First-principles data

Crystal, Space group, System, Functional, Direction-averaged hole mass mh (harmonic mean) [mₑ]
Ba2Sr2SeSTe2, Pmm2, 1 + 1 superlattice, DFT (r2SCAN), 0.502